Ce3PtIn11 (P4/mmm): theory against experiment

Band gap
- calculated, r2SCAN: 0.00 eV
- expt.: 0 eV (a metal, no gap)